DFT results

Q: What does r²SCAN give for orthorhombic In2BaSe2Te2 in Cccm?
A: The cell volume per atom is 35.9 Å³ per atom.

Q: What does EAM (force field) give for tetragonal AgPd5 in P4/mmm (remark: without LO-TO splitting)?
A: The maximum zone-center phonon frequency (no LO-TO splitting) is 209 cm^-1.

Task: estimate the DD-r²SCANH result for rhombohedral Al4C3 in R-3m (-1% biaxial strain in the (10-10) plane).
Answer: theoretical minimum vertical band gap 3.090 eV

Task: estimate the MACE-MPA-0 (machine-learned potential) result for orthorhombic Ga2Co3V in Cmmm (remark: doubtful: it relaxed to a cell whose proportions differ from the given one's by over 8%).
Answer: cell volume per atom 12.0 Å³ per atom

Q: What does MS0 give for tetragonal AlGa4Ba4Si3 in I-42m?
A: The D(E) averaged from about 0.4 eV below to about 0.4 eV above EF is 0.398 states/eV per atom.

Task: estimate the HSE06 result for Hf2Mo3VC6 in P3m1.
Answer: cell volume per atom 10.6 Å³ per atom

Task: estimate the BEEF-vdW result for orthorhombic SnHfO4 in Cmmm (-2.25% biaxial strain in (100), no Poisson relaxation).
Answer: elastic strain energy 23.23 meV atom⁻¹ and average in-plane stress (tensile positive) -13.29 GPa

Task: estimate the r²SCAN+rVV10 result for tetragonal IrLaGe in P4/nmm.
Answer: cell volume per atom 21.7 Å³ per atom

Task: estimate the PBEsol result for trigonal Al2LaScSi2 in P-3m1.
Answer: D(E) averaged from about 0.2 eV below to about 0.2 eV above EF 0.317 states/eV per atom, VRH shear modulus G 58.59 GPa, polycrystalline Young's modulus (Hill) 143.4 GPa, elastic stiffness constant C11 191.1 GPa, elastic stiffness constant C12 73.48 GPa and elastic stiffness constant C13 49.28 GPa

Task: estimate the r²SCAN result for cubic MgO2 in Pa-3 (-1.5% (001) biaxial strain).
Answer: elastic strain energy 4.141 meV atom⁻¹ and average in-plane stress (tensile positive) -4.822 GPa

Task: estimate the PBEsol result for tetragonal Ca3PIBr2 in P4/mmm.
Answer: hole effective mass mh* harmonically averaged over directions 0.352 m₀, VRH shear modulus G 23.99 GPa, polycrystalline Young's modulus (Hill) 59.42 GPa, elastic stiffness constant C11 86.98 GPa and elastic stiffness constant C12 9.88 GPa

Task: estimate the PET-OMat-S+D3(BJ) (machine-learned potential) result for tetragonal Ag2ZnSiTe4 in I-42m.
Answer: K0 49 GPa

Task: estimate the r²SCAN result for trigonal ordered AlAs0.25Sb0.75 in P3m1 (uniaxial [0001] strain of +3%) (remark: without LO-TO splitting).
Answer: maximum zone-center phonon frequency (no LO-TO splitting) 344 cm^-1

Q: What does PET-OMAD-S (machine-learned potential) give for triclinic GaHg2CuSeS3 in P1?
A: The cell volume per atom is 22.3 Å³ per atom.

Task: estimate the PET-OMAD-S (machine-learned potential) result for orthorhombic ordered In1.5Ga0.5AsBi in Pmm2.
Answer: cell volume per atom 31.3 Å³ per atom

Q: What does GAM give for tetragonal PbGe2SSeTe in I4mm?
A: The CBM effective mass is 0.48 m₀.